First-principles data

Crystal, Space group, Case, Theory, Remark, Result, measured
HfZrBr4Cl4, P2, uniaxially strained by -1.5% along [100], PBE+D3(BJ), -, "energy relative to the unstrained cell 0.791 meV/atom; uniaxial stress, positive in tension -0.503 GPa", -
Ti3Si3N8, P-6, -, PBE, -, volume 12.4 Å³ per atom, -
SnSe, Cmcm, -1% uniaxial strain along [100], rVV10, -, "hole mass (harmonic mean over directions) 0.115 m_e; energy relative to the unstrained cell 0.511 meV/atom; uniaxial stress, positive in tension -0.573 GPa", "unstrained SnSe (orthorhombic, distorted NaCl, Pnma): hole mass 0.15 m_e"
ordered In0.5Al0.5Bi, Amm2, -, TPSS, -, density of states within about 0.2 eV of the Fermi level 0.382 states/eV per atom; mean Fermi velocity 8.884 10⁵ m/s, -
SnWO5, Pmc21, uniaxially strained by -1% along [001], r2SCAN, -, "hole mass (harmonic mean over directions) 4.584 m_e; energy relative to the unstrained cell 0.205 meV/atom; uniaxial stress, positive in tension -0.375 GPa", -
CaBiS2F, P4/nmm, lattice parameters set to SrBiS2F values, PBE+D3(BJ), "doubtful: the k-points may have missed a band edge, or a crossing of bands", calculated smallest direct gap 0.873 eV, -
TaMoS2Se2, P-6m2, -, r2SCAN, doubtful: it includes the strain energy of another functional's geometry, formation energy -0.96 eV per atom, -
Pb3Zr2O7, I4/mmm, under 12 GPa, mBJ, -, mean electron effective mass 0.48 electron masses, -